Calculated properties

* CeCrOsO6 (P-31c, no. 163): r2SCAN+U magnetization M 0.00 Bohr magnetons per atom